Simulation summary

LAK on r²SCAN geometries predicts that an O atom (neighbours Zn at 1.90 Å (which has 4 O), In at 2.07 Å (5 O), In at 2.08 Å (4 O); 2.48 Å from the defect) at an O vacancy holding two H (charge +1; as two H on metals; the missing O was bonded to 2 In and 1 Ga; nearest metals Ga at 1.7 Å, In at 2.0 Å, In at 2.4 Å, Ga at 3.3 Å and Zn at 3.9 Å) in InGaZnO4 (amorphous, low density, 4.75 g/cm³) (remark: a learned potential made the glass; the structure isn't a minimum in HSE06; this form is never the stable one in HSE06) has an integrated s spin density within the atom's PAW sphere of 0.005 electrons and a p-orbital spin population in the atom's PAW sphere of 0.045 electrons.